The recoil ejection of S from the surface of bare zinc-blende ZnS(110) (PKA: S with 3 S–Zn bonds to the surface, depth from topmost atom: 0.01 Å, E_PKA = 7.819 eV, direction: outward normal, cell: 1.22 nm², temperature: 0 K, one trajectory) was studied in r2SCAN molecular dynamics, where its vertical rise Δz of S at 105.14 fs equals 3.57 Å.